Computed values

Task: estimate the HSE06 result for Be at the Ga position next to F at an interstitial site in wurtzite GaN (charge -1, spin 1/2, about Cs symmetry, nucleus: Ga with 4 N at 1.96 to 1.97 Å, 2.46 Å from the atom with the most spin) (remark: the isotropic part lacks core polarization).
Answer: ⁶⁹Ga A-tensor eigenvalue of least magnitude -75.5 MHz, intermediate-magnitude principal value of the ⁶⁹Ga hyperfine tensor -83.7 MHz and largest-magnitude principal value of the ⁶⁹Ga hyperfine tensor -84.7 MHz

Task: estimate the LAK on r2SCAN geometries result for a Zn atom (bonded to 5 O; 2.36 Å from the defect) at interstitial H (charge -1; as a hydroxyl; nearest metals Zn at 2.4 Å, Zn at 2.4 Å, Zn at 2.4 Å, Ga at 2.6 Å and In at 2.7 Å) in amorphous 5:1:6 indium-gallium-zinc oxide (remark: such values missed their lab check; a learned potential made the glass; it may ionize in a larger cell; metals trap two of the electrons, and in HSE06 such forms are almost never as stable as charge +1; includes a lasting rearrangement of the glass; the sign means little, as η is near 1).
Answer: ⁶⁷Zn C_Q -20.1 MHz

Q: What does RPBE//r2SCAN+rVV10 give for the reaction H2O → OH* + H* (dissociative adsorption) on unpassivated RuO2(110) surface (1.18 nm² supercell) (remark: r2SCAN+rVV10 missed its lab check on barriers; its electronic state is in doubt; r2SCAN+rVV10's magnetism here may be an artefact)?
A: The activation energy from the adsorbed state is 0.14 eV, the apparent barrier referenced to separated reactants is -0.53 eV and the reverse barrier is 0.17 eV.

Task: estimate the transition-state theory on HSE06-D3(BJ)//r2SCAN+rVV10 with a ωB97M-V cluster correction result for the reaction O-SiHMe(OEt)* + H2O → O-SiHMe(OH)* + EtOH (co-reactant's ligand exchange; following O-H* + SiHMe(OEt)2 → O-SiHMe(OEt)* + EtOH; the grafted Si is bonded to one O of the surface) on (101)-oriented alpha-cristobalite SiO2 with a silanol number of 4.9 OH/nm2 (all single silanols) (cell area 1.63 nm²) (remark: r2SCAN+rVV10 missed its lab check on barriers; a higher saddle may lie on the way).
Answer: log10(r/s⁻¹) per free site from the gas at 1 Torr and 100 °C -7.9, log10(r/s⁻¹) per free site from the gas at 1 Torr and 200 °C -6.2, log10(r/s⁻¹) per free site from the gas at 1 Torr and 300 °C -5.1, log10(r/s⁻¹) per free site from the gas at 1 Torr and 400 °C -4.3, lg(k/s⁻¹) for passage over the barrier from the adsorbed state at 100 °C -6.0 and lg(k/s⁻¹) for passage over the barrier from the adsorbed state at 200 °C -2.3

Q: What does r2SCAN with HSE06 band edges give for W at the La position in rhombohedral LaAlO3 (R-3c) (μi = μi(pure element) for every species) (remark: not checked against measurements)?
A: The energy of defect formation with the Fermi level at the gap centre is 8.12 eV and the most stable charge state with the Fermi level at midgap is 1 e.

Q: What does RPBE on r2SCAN geometries give for dissolved Ti in VN (P-6m2) (rich limits set by the pure elements or spontaneous vacancies, ignoring other compounds) (remark: the same calculation in r2SCAN missed its lab check)?
A: The equilibrium Ea for V-vacancy-assisted diffusion from the ground-state site, V-rich is 6.15 eV and the equilibrium activation energy Q for diffusion via V vacancies in the N-rich limit, measured from its lowest-energy site is 4.20 eV.

Task: estimate the r2SCAN result for an ordered alloy with Sn on 1 of 16 Ge sites in Ge (Fd-3m) (neutral Ge15Sn cell of symmetry R3m, in tension along [111], other stresses relaxed) (remark: not checked against measurements; earlier instabilities weren't tested).
Answer: ideal tensile strength (first maximum of the true stress) 13.4 GPa, ε_eng at peak tensile stress 17.5 % and relative change in ideal tensile strength (ITS) compared with the undoped material -7.7 %

Q: What does RPBE on r2SCAN geometries give for an Y atom occupying an W site in amorphous Ni55W45 (mean of the per-site values) (remark: not checked against measurements; a learned potential made the glass; only 1 site gave a value)?
A: The ΔE_sub, reference: bulk Y, bulk W is 0.28 eV.

Q: What does r2SCAN on r2SCAN+rVV10 geometries give for a C atom (bonded to H and 2 C) of intact adsorbed acetylacetone (enol) on bare zinc-blende ZnS(110) (coverage 0.82 × 10¹⁴ cm⁻²)?
A: The ground-state partial charge on C from Bader analysis is -0.05 e.

Q: What does DD-PBE0 give for interstitial hydrogen in amorphous indium tin zinc oxide (In:Sn:Zn = 3:1:2) (EF = E_CBM, μ = ½E(H2)) (remark: a learned potential made the glass; not checked against measurements; some of its traps are shallow in r2SCAN, and may ionise in a larger cell)?
A: The σ of the defect formation energy E^f over all sampled sites for q = -1 is 0.24 eV.

Q: What does PBEsol (partly with r2SCAN force constants) + T-matrix and Boltzmann transport give for Sb at the Te position in ZnTe (F-43m) (defect charge -1, conc. 1E20 cm-3, temp. 300 K, relaxation-time approx., w/o free-carrier scattering) (remark: the same calculation in r2SCAN missed its lab check on dopants that give free carriers; the defect's scattering is probably a little low; the change in the bonds probably reaches beyond the atoms calculated)?
A: The cut-off frequency below which phonon modes account for 50% of the lattice heat conduction is 0.90 THz and the MFP below which phonons contribute 50% of the lattice thermal conductivity is 590 nm.

Task: estimate the PBEsol on rescaled r2SCAN geometries result for a self-supporting film (orientation (101), thickness 1.65 nm) of Pt2Si (I4/mmm) (15-atomic-layer slab, Pt-terminated on both sides, unrelaxed spacing of 0.82 Å to the subsurface Si layer) (remark: this method missed its lab check on elements' work functions).
Answer: work function 5.04 eV

Q: What does r2SCAN with half a core hole give for an O atom (neighbours In at 2.14 Å (which has 6 O), In at 2.21 Å (5 O), In at 2.27 Å (5 O), In at 2.36 Å (5 O); 1.92 Å from the defect) at an O vacancy (charge +2; the missing O was bonded to 2 In and 1 Zn; nearest metals In at 1.9 Å, Zn at 2.0 Å, In at 2.2 Å, In at 3.0 Å and In at 3.2 Å) in amorphous In-Zn oxide (In:Zn = 5:1) (remark: such values missed their lab check; a learned potential made the glass; the structure isn't a minimum in HSE06)?
A: The shift in the O K-edge absorption threshold with respect to the same atom without the defect is 0.07 eV and the O K-edge XAS spectral centroid relative to that of the same atom in the absence of the defect is -0.63 eV.

Q: What does RPBE//rev-vdW-DF2 give for the reaction CH3* → CH2* + H* on Si-terminated PtSi(011) (axes b < a < c) precovered with 3.8 CH3 per nm² (1.58 nm² cell)?
A: The activation energy from the adsorbed reactant is 2.02 eV, the reverse activation energy relative to the separately adsorbed products is 1.15 eV and the transition-state energy relative to that on the clean surface, both referenced to the gas phase is 0.11 eV.

Q: What does rev-vdW-DF2 give for the Si2Cl6* → SiCl2SiCl3* + Cl* step on Co/Si-terminated CoSi(100) carrying 1.3 preadsorbed N,N'-diisopropylacetamidinate (iPr-amd) ligands per nm² (1.56 nm² cell, iPr-amd: N,N'-diisopropylacetamidinate) (remark: this method missed its lab check on clean surfaces' barriers)?
A: The activation energy from the adsorbed reactant is 0.08 eV and the transition-state level on the energy profile, with the gas-phase reactant as zero is -1.27 eV.

Q: What does harmonic transition-state theory on rev-vdW-DF2 give for the reaction CH3CH2I* → CH3CHI* + H* on Ir(111) precovered with 11.6 F per nm² (1.03 nm² cell) (remark: this method missed its lab check on clean surfaces' barriers)?
A: The base-10 logarithm of the forward reaction rate constant in s⁻¹ at 200 °C is 4.9, the base-10 logarithm of the forward reaction rate constant in s⁻¹ at 300 °C is 6.1, the base-10 logarithm of the forward reaction rate constant in s⁻¹ at 400 °C is 7.0 and the log10 of the reverse reaction rate per site in s⁻¹ at unit coverages and 300 °C is 5.2.